1. Re_1 on Rh(110): PBEsol distance to the closest Rh atom at the transition state for the easiest surface hop 2.31 Å, adatom z coordinate at the saddle point of the easiest hop, with the clean surface's topmost atom at z = 0 0.76 Å, net atomic charge from Bader analysis at the saddle of the easiest hop 0.39 e, magnitude of the Hirshfeld atomic spin population N↑ − N↓ of the adatom at the easiest hop's saddle point 0.00 μB